We ran DFT-r2SCAN on the zirconium gallium sulfide Zr₄Ga₂S [C2/m] and found that its width of the spectral range with hyperbolic behavior is 0.00 eV, its chroma √(a*² + b*²) is 3, its color coordinate L* is 76, its a* is 1, its b* value is 3 and its smallest principal value of ħω_p is 3.09 eV. When the titanium silicide Ti₂Si [I4/mcm] is calculated with DFT-r2SCAN, the width of the spectral range with hyperbolic behavior is 0.00 eV, the chroma √(a*² + b*²) is 3, the color coordinate L* is 77, the a* is 3, the b* value is 0.0 and the smallest principal value of ħω_p is 2.58 eV. We ran DFT-r2SCAN on the calcium nickel germanide CaNi₂Ge₂ [I4/mmm] and found that its width of the spectral range with hyperbolic behavior is 0.00 eV, its chroma √(a*² + b*²) is 6, its color coordinate L* is 68, its a* is 5, its smallest principal value of ħω_p is 5.29 eV and its intermediate-to-maximum principal plasma frequency ratio is 1. When the Ho-Ga compound Ho₃Ga₄ [Immm] is calculated with r²SCAN+rVV10, the width of the spectral range with hyperbolic behavior is 0.00 eV, the chroma √(a*² + b*²) is 12, the color coordinate L* is 74, the a* is 2, the b* value is 11 and the smallest principal value of ħω_p is 2.36 eV. We ran DFT-r2SCAN on the hafnium tin oxide Hf₆Sn₂O [P4/mnc] and found that its width of the spectral range with hyperbolic behavior is 0.00 eV, its chroma √(a*² + b*²) is 7, its color coordinate L* is 77.4, its a* is 5, its b* value is 5 and its smallest principal value of ħω_p is 2.36 eV. When the hafnium zirconium nitride Hf₃ZrN [Cm] is calculated with r²SCAN+rVV10, the width of the spectral range with hyperbolic behavior is 0.00 eV, the chroma √(a*² + b*²) is 1, the color coordinate L* is 78, the a* is -1, the b* value is 1 and the smallest principal value of ħω_p is 1.04 eV. When ordered FeGa₀.₂Al₀.₈ [P4/mmm] is calculated with DFT-r2SCAN, the width of the spectral range with hyperbolic behavior is 0.00 eV, the chroma √(a*² + b*²) is 4, the color coordinate L* is 78, the a* is -1, the b* value is 4 and the smallest principal value of ħω_p is 1.75 eV. We ran DFT-r2SCAN on the thulium iridium boride TmIr₃B₂ [P6/mmm] and found that its width of the spectral range with hyperbolic behavior is 0.00 eV, its chroma √(a*² + b*²) is 9, its color coordinate L* is 80, its a* is -3, its b* value is 9 and its smallest principal value of ħω_p is 3.30 eV. When the manganese cobalt germanide Mn₃Co₄Ge₆ [Cmm2] is calculated with DFT-r2SCAN, the width of the spectral range with hyperbolic behavior is 0.00 eV, the chroma √(a*² + b*²) is 4, the color coordinate L* is 76, the a* is 1, the b* value is 4 and the smallest principal value of ħω_p is 1.83 eV. When YPd5Hg2 [I4/mmm] is calculated with DFT-r2SCAN, the width of the spectral range with hyperbolic behavior is 0.00 eV, the chroma √(a*² + b*²) is 1, the color coordinate L* is 77, the a* is 0.00, the b* value is -1 and the smallest principal value of ħω_p is 3.38 eV. We ran DFT-r2SCAN on the Ba-Mg-Ag compound BaMg₄Ag [Pmma] and found that its width of the spectral range with hyperbolic behavior is 0.00 eV, its chroma √(a*² + b*²) is 0.0, its color coordinate L* is 86, its a* is 0.00, its b* value is 0.0 and its smallest principal value of ħω_p is 2.46 eV. When La2Sc2O5 [Imma] is calculated with DFT-r2SCAN, the width of the spectral range with hyperbolic behavior is 0.00 eV, the chroma √(a*² + b*²) is 6, the color coordinate L* is 47, the a* is 4, the b* value is 5 and the α_sol (flat surface) is 80 %. When the Tm-Au-Sn compound Tm₂Au₂Sn [P4₂/mnm] is calculated with DFT-r2SCAN, the width of the spectral range with hyperbolic behavior is 0.00 eV, the chroma √(a*² + b*²) is 3.8, the color coordinate L* is 83, the a* is -3, the b* value is 3 and the smallest principal value of ħω_p is 2.82 eV. We ran DFT-r2SCAN on Sc4PSe3 [Cmmm] and found that its width of the spectral range with hyperbolic behavior is 0.00 eV, its chroma √(a*² + b*²) is 12, its color coordinate L* is 51, its a* is 12, its b* value is -2 and its smallest principal value of ħω_p is 3.26 eV. When the yttrium germanide Y₅Ge₃ [P6₃/mcm] is calculated with DFT-r2SCAN, the width of the spectral range with hyperbolic behavior is 0.00 eV, the chroma √(a*² + b*²) is 3, the color coordinate L* is 73, the a* is 3, the b* value is -2 and the smallest principal value of ħω_p is 1.65 eV. We ran DFT-r2SCAN on Y3C2 [P-3m1] and found that its width of the spectral range with hyperbolic behavior is 0.14 eV, its chroma √(a*² + b*²) is 3, its color coordinate L* is 69, its a* is 2, its b* value is 2 and its smallest principal value of ħω_p is 1.05 eV.